First-principles data

an O vacancy holding one H in amorphous In-Ga-Mg oxide (In:Ga:Mg = 1:1:1) (charge 0, with H bonded to In at 1.77 Å, Mg at 2.26 Å, and 2.85 Å from the nearest O) was studied in r²SCAN (remark: a learned potential made the glass), where its Bader charge of H equals -0.47 e.